Simulation summary

Au$_3$Ni$_4$ in C2/m, no spin
functional: AM05
remark: doubtful: it includes the strain energy of another functional's geometry
energy relative to the ferromagnetic start: 3.39 meV per Ni atom

Pt$_7$Ni in Fm$\bar{3}$m, no spin
functional: DFT-LDA
remark: doubtful: it includes the strain energy of another functional's geometry
energy relative to the ferromagnetic start: 30.86 meV per Ni atom

NiAg in Pmma, spins alternating (010) planes
functional: TM
remark: doubtful: it includes the strain energy of another functional's geometry
energy relative to the ferromagnetic start: 13.14 meV per Ni atom

Pt$_2$NiZn in I4/mmm, no spin
functional: HSE
remark: doubtful: it includes the strain energy of another functional's geometry
energy relative to the ferromagnetic start: 860.0 meV per Ni atom

Ni$_3$Ag$_5$ in Cmmm, no spin
functional: WC
remark: doubtful: it includes the strain energy of another functional's geometry
energy relative to the ferromagnetic start: 1.73 meV per Ni atom

Sr$_2$NiTaO$_6$ in Fm$\bar{3}$m, no spin
functional: r2SCAN+rVV10
remark: doubtful: it includes the strain energy of another functional's geometry
energy relative to the ferromagnetic start: 416.1 meV per Ni atom

Pt$_5$Ni in P4/mmm, no spin
functional: HISS
remark: doubtful: it includes the strain energy of another functional's geometry
energy relative to the ferromagnetic start: 1290 meV per Ni atom

Sr$_2$NiO$_4$ in I4/mmm, spins alternating (001) planes
functional: r²SCAN
remark: doubtful: it includes the strain energy of another functional's geometry
energy relative to the ferromagnetic start: -0.72 meV per Ni atom

Ag$_2$NiGeSe$_4$ in I$\bar{4}$, no spin
functional: DFT-LDA
remark: doubtful: it includes the strain energy of another functional's geometry
energy relative to the ferromagnetic start: -2.68 meV per Ni atom

Ni$_2$ZrSnO$_6$ in R3, spins alternating (0001) planes
functional: sX-LDA
remark: doubtful: it includes the strain energy of another functional's geometry
energy relative to the ferromagnetic start: -0.49 meV per Ni atom

hexagonal cesium nickel fluoride, no spin
functional: r²SCAN
energy relative to the ferromagnetic start: 2147 meV per Ni atom

CsNiO2 in Cmcm, no spin
functional: WC
remark: doubtful: it includes the strain energy of another functional's geometry
energy relative to the ferromagnetic start: 53.99 meV per Ni atom

Pt$_7$Ni$_2$ in P$\bar{3}$1m, no spin
functional: r²SCAN
remark: doubtful: it includes the strain energy of another functional's geometry
energy relative to the ferromagnetic start: 307.2 meV per Ni atom

LaYPt4Ni6 in Immm, spins alternating (010) planes
functional: r²SCAN
remark: doubtful
energy relative to the ferromagnetic start: 19.38 meV per Ni atom

PdNi in Cmcm, no spin
functional: RPA@PBEsol
remark: doubtful: it includes the strain energy of another functional's geometry
energy relative to the ferromagnetic start: 156.1 meV per Ni atom

La2NiGaO6 in C2/m, spins alternating (001) planes
functional: GAM
remark: doubtful: it includes the strain energy of another functional's geometry
energy relative to the ferromagnetic start: -0.14 meV per Ni atom

Pd$_2$Ni in I4/mmm, no spin
functional: RPA@PBEsol
remark: doubtful: it includes the strain energy of another functional's geometry
energy relative to the ferromagnetic start: 185.1 meV per Ni atom